Calculated properties

the reaction Al(CH3)2Cl* → Al(CH3)2* + Cl* on Al/Co-terminated CoAl(110) precovered with 6.6 CO per nm², 0.91 nm² cell by r2SCAN+rVV10//rev-vdW-DF2 (remark: the same calculation in rev-vdW-DF2 missed its lab check on clean surfaces' barriers; any barrier to entering the layer is left out; the slab's lower magnetic state isn't used) => energy of the transition state relative to the gas-phase reactant -0.62 eV
RhCl(PF₃)₂(ads) → Rh(PF₃)₂(ads) + Cl(ads) on Rh(211) at a CO precoverage of 7.3 nm⁻², 1.78 nm² of surface per periodic cell by rev-vdW-DF2 (remark: this method missed its lab check on clean surfaces' barriers) => energy of the transition state relative to the gas-phase reactant -3.00 eV
RuCl₄(ads) → RuCl₃(ads) + Cl(ads) on Al-terminated RuAl(100), CH₃CH(CH₂)CH₃-precovered at 2.8 nm⁻², 1.07 nm² of surface per periodic cell by rev-vdW-DF2 (remark: this method missed its lab check on clean surfaces' barriers) => energy of the transition state relative to the gas-phase reactant -5.11 eV, energy of the transition state less that on the clean surface, both relative to the gas 1.20 eV
decomposition of CH₃CH₂OH* to CH₃CHOH* + H* over Ir(111) in the presence of coadsorbed cyclopentadienyl (Cp) at 1.9 nm⁻², 1.61 nm² of surface per periodic cell by RPBE//rev-vdW-DF2 (remark: the layer has a lower arrangement that the search missed; any barrier to entering the layer is left out) => energy of the transition state relative to the gas-phase reactant 1.01 eV